Simulation summary

- O-site vacancy at the (010)-plane 180° domain wall in Pca2₁ orthorhombic Hf0.5Zr0.5O2, with the tetragonal pattern kept and the polar layers in register, cations ordered in planes that alternate along c, at -1% biaxial strain across the polar axis, charge 0, defect at (0.25, 0.75, 0.25) of the non-polar parent's cell, 3-fold O site, one defect per 53 Å² of wall: HSE06 on r²SCAN+rVV10 geometries (remark: not checked against measurements; the wall slides freely from some places; the wall is held partway through a step, so it depends on the defects' spacing) binding energy to the wall (positive if they attract) 0.124 eV
- adatom of boron on the TaSi2(10-12) surface terminated by silicon atoms, B areal density 1.0 nm⁻², minimum-energy site: rev-vdW-DF2 distance from B to the nearest Ta 2.43 Å
- a-Ga2O3, Ga atom (neighbours O at 1.79, 1.83, 1.86 and 2.02 Å; nearest metal Ga at 2.82 Å; 2.17 Å from the defect) at an O vacancy (charge +1; the missing O was bonded to 3 Ga; nearest metals Ga at 1.9 Å, Ga at 2.2 Å, Ga at 3.1 Å, Ga at 3.1 Å and Ga at 3.2 Å): LAK on r²SCAN geometries (remark: not checked against measurements; a learned potential made the glass; the isotropic part lacks core polarization; this form is never the stable one in HSE06) isotropic ⁶⁹Ga hyperfine coupling 78.9 MHz, principal ⁶⁹Ga hyperfine value (smallest in size) 72.9 MHz, principal ⁶⁹Ga hyperfine value (middle in size) 73.3 MHz, principal ⁶⁹Ga hyperfine value (largest in size) 90.5 MHz
- Ga-Lu co-doped h-BN-like AlN (8.33% Ga, 8.33% Lu of cation sites), constrained to be planar, no applied stress, one SQS realization with cell contents Al40Ga4Lu4N48: r2SCAN (remark: not checked against measurements) energy relative to the wurtzite phase 244.6 meV per formula unit
- bare amorphous Al2O3, C atom (in CF; bonded to F, and to O and Al of the surface) of reacted CF2 (split into CF (on Al and O) and F (on Al)), coverage 0.90 per nm²: r²SCAN ΔSCF on r²SCAN+rVV10 geometries (remark: not checked against measurements; one small patch, and a learned potential made the glass; other products may be lower) initial-state part of the C 1s shift (relative to C bonded to 2 F in gaseous CF2) -0.50 eV
- the reaction HCOOH* → HCOO* + H* on Ru(10-15) precovered with 1.8 PhEt per nm², 1.69 nm² cell, PhEt: ethylbenzene: harmonic transition-state theory on optB88-vdW//rev-vdW-DF2 (remark: the same calculation in rev-vdW-DF2 missed its lab check on clean surfaces' barriers) log10 of the backward rate constant in s⁻¹ (300 °C, per site at unit coverages) -5.2
- intermetallic TaAl3 (I4/mmm), D022 structure, uniaxial tension along [001] at a constant hydrostatic tension of 2 GPa, all other stress components relaxed, stress and strain measured from the hydrostatic state: r2SCAN (remark: past the first instability in r2SCAN) volume change (at 30% tensile strain) 25.4 %
- gas-phase reaction Ru(EtCp)(dmpd) + Si(NH2)4 → Ru(EtCp)(NH2) + Si(NH2)3(CH(C(CH2)(CH3))2), second reactant: a molecular model of an amino group; surface modeled: silicon nitride; dmpd: 2,4-dimethylpentadienyl: transition-state theory with Eckart tunneling on PW6B95-D3(BJ)//ωB97X-D3(BJ) (remark: not checked against measurements; another of the model's groups binds in the highest saddle, which may lie too low) log10 of the rate constant in cm³ molecule⁻¹ s⁻¹ (100 °C, high-pressure limit) -47.4, log10 of the rate constant in cm³ molecule⁻¹ s⁻¹ (200 °C, high-pressure limit) -39.4, log10 of the rate constant in cm³ molecule⁻¹ s⁻¹ (300 °C, high-pressure limit) -35.4, log10 of the rate constant in cm³ molecule⁻¹ s⁻¹ (400 °C, high-pressure limit) -32.6
- bixbyite In2O3 (Ia-3), Tc on In's site, charge +3, spin 1/2, on the In site with 6 O at a mean 2.19 Å, about C2 symmetry, nucleus: In with 5 O at 2.08 to 2.20 Å, 3.48 Å from the atom with the most spin, mean of 2 alike: DD-PBE0 on HSE06 geometries (remark: the isotropic part lacks core polarization) isotropic ¹¹⁵In hyperfine coupling a 23.2 MHz, axial ¹¹⁵In hyperfine coupling b (A∥ = a + 2b) 0.76 MHz
- gas-phase ligand-exchange TS for TiBr4 + Ga(CH3)3 → Ti(CH3)Br3 + Ga(CH3)2Br, step 2 of 2 along the singlet reaction coordinate: ωB97X-D3(BJ) Ga-Br distance (bond that the reaction forms) 2.39 Å, Ga-Br Mayer bond order (bond that the reaction forms) 0.71
- initially bare diamond(100), with symmetric dimers (2×1), after adsorbing 11.9 HF per nm², 1.01 nm² supercell: r²SCAN+rVV10 (remark: r2SCAN+rVV10's magnetism here may be an artefact) mean Bader charge before the modification (surface C bonded to 1 F of the added atoms) -0.04 e, mean Bader charge after the modification (surface C bonded to 1 F of the added atoms) 0.56 e, mean length of the intact back bonds to C before the modification (surface C bonded to 1 F of the added atoms) 1.469 Å, mean length of the intact back bonds to C after the modification (surface C bonded to 1 F of the added atoms) 1.559 Å
- hexagonal La2O3, antimony atom occupying a lanthanum lattice site, charge -1, spin 1/2, about Cs symmetry, nucleus: O with 3 La at 2.28 to 2.33 Å, 3.02 Å from the atom with the most spin: DD-PBE0 on HSE06 geometries (remark: this charge is never the stable one; the sign means little, as η is near 1) quadrupole coupling eQVzz/h of ¹⁷O 1.01 MHz
- bare (110)-oriented In0.5Ga0.5As substrate, etch step *InF + HF(g) → *InF-F + H (on 1 As) (HF splitting its H-F bond; once the site has reacted with 1 HF), cell area 1.46 nm²: rev-vdW-DF2//r²SCAN+rVV10 (remark: not checked against measurements; the alloy is an ordered stand-in) adsorption energy before reaction (negative if bound) -1.11 eV
- bilayer of WSSe (Se-W-S from the bottom) on WSSe (S-W-Se from the bottom) with its upper layer shifted 1/6 of the cell's long diagonal from AbA AbA stacking, at -4% biaxial strain, sites lettered from the bottom, anions in capitals, AbA BcB is at 1/3: r²SCAN+rVV10 (remark: not checked against measurements) energy relative to AbA BcB stacking 32.66 meV per unit cell, interlayer spacing between the facing atomic planes 3.650 Å, electrostatic potential step (vacuum above minus below) -3.6 mV
- interstitial H in amorphous In-Ga-Sn-Zn oxide (In:Ga:Sn:Zn = 2:1:1:2), charge +1, as a hydroxyl whose O is bonded to In at 2.20 Å, In at 2.24 Å, In at 2.28 Å, with the next O 1.48 Å from H: r2SCAN (remark: a learned potential made the glass; this method's wavenumbers just missed their lab check) harmonic O-H stretch wavenumber 2576 cm-1, O-H bond length 1.025 Å, Bader charge of H 0.62 e
- surface reaction Mo(C6H6)2* → Mo(cyclo[CCHCHCHCHCH])(C6H6)* + H* on Mo(321) with a preadsorbed C6H6 coverage of 1.2 per nm², supercell area of 1.67 nm²: rev-vdW-DF2 (remark: DFT didn't follow the whole path) C-H distance in the transition state (breaking bond) 1.50 Å, magnitude of the transition state's imaginary frequency (rigid slab) 975 cm-1, net Bader charge on the adsorbate in the transition state -2.48 e, zero-point correction to the forward barrier -0.16 eV
- CH2 adsorbed on the MeCp-precovered Ir(111) surface (1.9 MeCp/nm²), supercell area of 1.61 nm²: rev-vdW-DF2 (remark: an adsorbed state may be short-lived) net Bader charge on the adsorbate -0.27 e, work function change on adsorption -0.07 eV, highest harmonic wavenumber of the adsorbate 2951 cm-1
- lone cadmium atom on a free-standing one-layer h-BN membrane with a 21.8° pentagon/heptagon tilt grain boundary of the N-N bonded type, adsorbed from above, 96-atom sheet supercell: r²SCAN+rVV10 (remark: the cell has a second, opposite boundary) highest filled level relative to the vacuum (on the atom's side) -5.45 eV, lowest empty level relative to the vacuum (on the atom's side) -2.10 eV
- reaction AlH3(N(CH3)3)* → AlH2(N(CH3)3)* + H* on Al-terminated θ-CuAl2(001) precovered with 6.2 I per nm², supercell area of 1.46 nm²: harmonic transition-state theory on RPBE//rev-vdW-DF2 (remark: the layer rearranges into a higher form than its reference, and a lower one may exist; may be too fast, as any rise to the separated fragments isn't counted; the reactant is unbound in this method, so this means little) log10 of the forward rate constant in s⁻¹ (200 °C) 8.0, log10 of the forward rate constant in s⁻¹ (300 °C) 8.9, log10 of the forward rate constant in s⁻¹ (400 °C) 9.5
- Ga_Mo in free-standing monolayer 2H-MoTe2: r²SCAN+rVV10 (remark: a lower bound, as the guest's own compounds aren't counted; not checked against measurements) formation energy when neutral (Mo-rich, with Ga from solid Ga) 2.86 eV, formation energy when neutral (Te-rich, with Ga from solid Ga) 2.20 eV
- amorphous Si3N4 functionalized with NH2 (4.3/nm²) and NH (4.3/nm²), etch step (*N)SiF3 + HF(g) + H2O(g) → *NH + H2O(g) + SiF4(g) (HF breaking the last Si-N back bond, with H2O as the proton's relay; once the site has reacted with 2 HF), initial d(Si-F) = 1.58, 1.58, 1.58 Å and d(Si-N) = 1.67 Å at the reacting Si, 1.67 Å bond broken, cell area 1.16 nm²: rev-vdW-DF2//r²SCAN+rVV10 (remark: r2SCAN+rVV10 missed its lab check on barriers; a proton is already shared or passed in the adsorbed state; its edge-sharing tetrahedra may be unusually reactive; one patch of a glass that a learned potential made; one site of one small amorphous model; the surface is metastable, as it has a lower form) activation barrier (from the adsorbed state) 1.40 eV
- 4H-SiC, fluorine–aluminum complex (F_i–Al_Si), hexagonal Si site, spin moment 0 μB in charge state 0 and 1 μB in charge state -1, metastable in charge state 0: DD-r²SCAN (remark: a lower electronic state was found; one charge is never the lowest (negative U); such values missed their lab check) vertical photoionization energy (electron release from charge -1) 3.45 eV, vertical emission energy if radiative (hole capture at charge -1) 0.05 eV
- the product complex of the gas-phase ligand exchange AlH(C2H5)2 + AlH3 → AlH2(C2H5) + AlH2(C2H5), singlet: ωB97X-D3(BJ) entropy at 298 K and 1 bar relative to the separated reactants -167.1 J/(mol K), Al-Al distance (additional bond between the two reactants) 2.60 Å, Al-Al Mayer bond order (additional bond between the two reactants) 0.35, Al-H distance (additional bond between the two reactants) 1.74 Å, Al-H Mayer bond order (additional bond between the two reactants) 0.47, total Hirshfeld charge on the first reactant's atoms 0.01 e
- zirconium oxide ZrO2 (Pca2_1), polar o-phase (b < c < a setting), uniaxial tensile stress along [010], lateral stresses relaxed: r2SCAN transverse strain (perpendicular to the load and to [100], at 13.8% tensile strain) -3.1 %, transverse strain (perpendicular to the load and to [100], at 15% tensile strain) -3.1 %, transverse strain (perpendicular to the load and to [100], at 16.2% tensile strain) -2.9 %, transverse strain (perpendicular to the load and to [100], at 17.5% tensile strain) -2.3 %
- RhAl (Pm-3m), Fe on Al's site: PBEsol on r²SCAN geometries (remark: not checked against measurements) solution energy (against bulk Fe and bulk Al) 2.04 eV
- vanadium aluminum carbide V2AlC (P6_3/mmc), oxygen in an interstitial position, O2 partial pressure of 1 bar, provided no compound precipitates: RPBE on rescaled r²SCAN geometries (remark: not checked against measurements; beyond the dilute limit, so only a formal value) log10 of the solubility in O atoms per host atom (100 °C) 29.7, log10 of the solubility in O atoms per host atom (400 °C) 14.0, log10 of the solubility in O atoms per host atom (800 °C) 6.8
- amorphous In-Zn-O with In:Zn = 1:2, In atom (bonded to 5 O; 3.79 Å from the defect) at an O vacancy (charge 0; the missing O was bonded to 2 In and 2 Zn; nearest metals In at 1.5 Å, Zn at 1.9 Å, Zn at 2.4 Å, In at 2.5 Å and Zn at 2.9 Å): LAK on r²SCAN geometries (remark: such values missed their lab check, which had only other elements; a learned potential made the glass; includes a lasting rearrangement of the glass) quadrupole coupling C_Q of ¹¹⁵In -220 MHz
- amorphous MgSiO3 with one added Rh atom, defect charge +1, EF at mid-gap, mean over cells (lowest-energy site in each): r²SCAN+rVV10 on r²SCAN geometries (remark: not checked against measurements; a learned potential made the glass; the glass settled further in some cells) solution energy (against bulk Rh) 2.55 eV, solution energy (against a free Rh atom) -3.23 eV
- α-quartz SiO2(10-10) with 7.6 vicinal silanols per nm², band of the Si-O stretch of OH bonded to Si (mixed with the motion of the slab's own bonds; the 3rd highest in wavenumber of 3 such; one mode per cell) at the reacting site after the step O-H* + HfCl4 → O-HfCl3* + HCl, 1.3 nm² cell: r²SCAN+rVV10 (remark: not checked against measurements; the product may have lower forms) infrared intensity (per cell, field normal to the surface) 3.9 km/mol
- reduced-density amorphous InGaZnO4 (ρ = 5.24 g cm⁻³), O atom (bonded to 1 In, 1 Ga and 1 Zn; 2.86 Å from the defect) at an O vacancy with one H 4.2 Å away (charge -1; as H on metal; the missing O was bonded to 2 In and 1 Zn; the metals nearest to the vacant site are In at 1.6 Å, In at 1.8 Å, Zn at 2.2 Å, Zn at 2.6 Å and In at 3.4 Å): HSE06 on r²SCAN geometries (remark: such values missed their lab check; a learned potential made the glass; metals trap two of the electrons, and in HSE06 such forms are almost never as stable as charge +1) quadrupole coupling C_Q of ¹⁷O 5.10 MHz
- bare Cu(100), band of the symmetric C-H stretch of CH3 bonded to Si (3 modes per cell) at the reacting site after the step SiMe3(NMe2) → SiMe3* + NMe2*, 1.0 nm² cell: r²SCAN+rVV10 (remark: such values missed their lab check in r2SCAN+rVV10; the product may have lower forms) harmonic wavenumber (intensity-weighted mean) 2978 cm-1, anharmonic wavenumber (Morse estimate) 2848 cm-1, harmonic wavenumber with D in place of H 2140 cm-1
- diamond-cubic Ge, aluminum–aluminum complex (Al_Ge–Al_Ge), spin-polarized, total moment 1 μB at charge state -1 and 0 μB at charge state -2: HSE06 + one-dimensional multiphonon theory (remark: the pair isn't bound at some charges; from an extrapolated curve; such values missed their lab check badly, and real capture can be far faster) direct multiphonon capture cross-section at 300 K (hole capture at charge -2) 4.2e-14 cm², direct multiphonon capture cross-section at 150 K (hole capture at charge -2) 1.9e-14 cm², direct multiphonon capture cross-section at 450 K (hole capture at charge -2) 6.2e-14 cm², direct multiphonon capture coefficient at 300 K (hole capture at charge -2) 7.9e-07 cm³/s, activation energy of the capture cross-section near 300 K (hole capture at charge -2) 0.03 eV